Q: What does r2SCAN give for an O atom (neighbours Ga at 1.82 Å (which has 4 O), Zn at 1.92 Å (4 O), In at 2.10 Å (4 O); 2.59 Å from the defect) at an O vacancy holding one H (charge -1; as H on metal; the missing O was bonded to 2 In, 1 Ga and 1 Zn; nearest metals In at 1.3 Å, In at 2.1 Å, Ga at 2.3 Å, Zn at 2.7 Å and Ga at 3.4 Å) in amorphous InGaZnO4 (cooled at 3 K/ps) (remark: not checked against measurements; a learned potential made the glass; metals trap two of the electrons, and in HSE06 such forms are almost never as stable as charge +1; without the cell's charged background, about 0.2 eV higher per unit of positive charge; with the core hole its sign may differ)?
A: The ΔE<sub>B</sub>(O 1s, initial state) with respect to the pristine-film O average is -0.30 eV and the initial-state contribution to the O 1s binding energy shift, referenced to the same atom with no defect present is -0.61 eV.